First-principles data

At the r²SCAN level, the point defect Cu_Ag in tetragonal MgAgSn [No. 139] (substituted fraction x = 1/10) shows a lattice constant a of 3.243 Å, a unit cell dimension c of 24.46 Å, a mean dopant–neighbour distance over the 8 closest atoms of 2.731 Å and an atomic volume change ΔΩ/Ω0 of -0.632 %. At the rVV10 level, a nanosheet of tetragonal CaFAt [No. 129] (1-layer slab) shows an energy of cleavage of 0.31 J/m^2. According to r2SCAN+SOC, the point defect Sb_P (site 2 of 2) in hexagonal Ta₅As₂P₃ [No. 187] (substituted fraction x = 1/9) has a D(E) averaged from about 0.4 eV below to about 0.4 eV above EF of 0.159 states/eV per atom. According to r²SCAN, the (100) facet of orthorhombic HfNb₂TiO₈ [No. 35] (10.1-Å-thick slab) has a mean nearest-neighbor separation of 1.946 Å, a slab thickness d between the centres of the outermost atoms of 9.330 Å and a shortest interatomic contact of 1.816 Å. At the r2SCAN+D3(BJ)-ATM level, the (100) facet of tetragonal HfGeSe [No. 129] (11.1-Å-thick slab) (remark: doubtful: the gap is so narrow that the bands may be crossed or inverted) shows a computed smallest direct gap of 0.116 eV. According to SevenNet-0 (machine-learned potential), hexagonal LaPt₄Ga₆ [No. 187] has a bulk modulus K of 118 GPa. According to GGA-PBEsol, a (0001) film of Ti4In3 (about 12 Å thick ({0001} on the underlying hexagonal axes), with Ga for the outermost In) has a net magnetization of 0.18 μ_B/atom. At the HSE level, VAu7Cu8 [I4/mmm] (middle pair) (remark: doubtful: it includes the strain energy of another functional's geometry) shows an E_int of the pair (< 0 for attraction) of -0.188 eV. At the r²SCAN level, the point defect Bᵢ⁰ in monoclinic Ta₅Nb₂MoC₈ [No. 12] (32-atom host supercell) shows a largest displacement of a host atom of 0.466 Å. According to DFT-LDA, the (11-20) facet of delta-Al₃Ni₂ (6.0-Å-thick slab) (remark: doubtful) has a D(E) averaged from about 0.2 eV below to about 0.2 eV above EF of 0.516 states/eV per atom. At the TASK level, the point defect Oᵢ⁰ in tetragonal MgCd₃Te₄ [No. 121] (40-atom host supercell) shows a computed maximum gap around the Fermi energy of 2.411 eV and a computed E_LUMO − E_HOMO of 2.411 eV. At the HSE level, the point defect As_Si (5-fold site) in orthorhombic Ca₂Pt₄GaSi₃ [No. 21] (substituted fraction x = 1/9) shows a D(E) averaged from about 0.4 eV below to about 0.4 eV above EF of 0.312 states/eV per atom. According to HLE16, Al substituting for Ga in Ga2SSe2 [I41md] (1 in 12) has a computed maximum gap around the Fermi energy of 2.621 eV and a computed E_LUMO − E_HOMO of 2.621 eV. At the optB88-vdW level, Co substituting for Pt in Pt3In2 [P63/mmc] (1 in 24) (remark: doubtful: it includes the strain energy of another functional's geometry) shows a substitutional energy of 1.32 eV. At the GGA-PBEsol level, the (100) facet of monoclinic Ga₃N₂P [No. 5] (15.2-Å-thick slab) shows a computed energy band gap of 1.15 eV. At the DFT-LDA level, Al substituting for Ge in Ni5GeSi [P4/mmm] (1 in 4) shows a D(E) averaged from about 0.4 eV below to about 0.4 eV above EF of 0.611 states/eV per atom. At the GGA-PBEsol level, the point defect Cl_S (5-fold site) in orthorhombic CaScCuS₃ [No. 63] (substituted fraction x = 1/18) shows a computed maximum gap around the Fermi energy of 0.828 eV and a computed E_LUMO − E_HOMO of 0.000 eV. At the r²SCAN level, Si substituting for C in Ta2CN [P-6m2] (1 in 8) shows a substitutional energy of 3.62 eV. At the GGA-PBEsol level, monoclinic Zr₂TiPt₂Ni [No. 11] (remark: doubtful: the cell and its end members may not have kept one structure) shows an excess enthalpy over a mechanical mixture of P21/m Ti₃Pt₂Ni and P21/m Zr₃Pt₂Ni of 20.91 meV/atom. According to GGA-PBEsol, a thin (0001)-oriented layer of MgFe₆Ge₄ (ca. 13 Å thick, in the ordered crystal's own setting, outermost Ge sites occupied by Si) has a mean nearest-neighbor separation of 2.453 Å, a z_max − z_min of the atomic positions of 11.74 Å and a nearest-neighbor distance between a substituted site and the rest of the film of 2.569 Å. At the r²SCAN level, Ga substituting for Sn in MgAg2SnTe4 [I-4] (1 in 5) shows a substitutional energy of -0.06 eV. According to N12, a neutral Ta-on-Ti antisite in Sr3TaTi2O9 [P-3m1] (45-atom cell) has a D(E) averaged from about 0.4 eV below to about 0.4 eV above EF of 0.222 states/eV per atom. At the rVV10 level, a neutral Se vacancy (site 2 of 5) in Ti2Sn2SSe7 [P1] (36-atom cell) shows a mean outward relaxation of the nearest neighbours around the defect of 0.363 Å and a largest displacement of a host atom of 0.444 Å. At the r²SCAN level, the point defect Rb_Fr in rhombohedral FrNa₂Cu₃P₂ [No. 166] (substituted fraction x = 1/4) shows a substitutional energy of -0.07 eV.